According to r²SCAN, P occupying a lattice site of Si with additional H near the interface between a film of HfO2 and its Si(001) substrate (3.1 Å below the upper HfO2/Si(001) interface (interface 1), in the Si) (remark: one site in one model; its depth differs with its charge; this method missed its lab check) has an O–H bond length in charge state +2 of 0.970 Å, a harmonic O-H bond-stretching frequency, q = +2 of 3630 cm⁻¹, an O-H stretching-mode wavenumber including anharmonicity, charge state +2 of 3406 cm⁻¹, a harmonic O–deuterium stretch wavenumber, q = +2 of 2643 cm⁻¹ and an anharmonic fundamental O–²H stretch wavenumber, charge state +2 of 2524 cm⁻¹.
At the r²SCAN level, carbon on the oxygen site with added hydrogen near the interface of a-Al2O3 on a-InGaZn4O7 (6.6 Å into the a-InGaZn4O7 from interface 1) (remark: one site in one model; the passivant doesn't stay bonded at the defect; its depth differs with its charge; this method missed its lab check) shows an O–H bond length in charge state +7 of 0.977 Å, a harmonic O-H bond-stretching frequency, q = +7 of 3512 cm⁻¹, an O-H stretching-mode wavenumber including anharmonicity, charge state +7 of 3265 cm⁻¹, a harmonic O–deuterium stretch wavenumber, q = +7 of 2557 cm⁻¹ and an anharmonic fundamental O–²H stretch wavenumber, charge state +7 of 2427 cm⁻¹.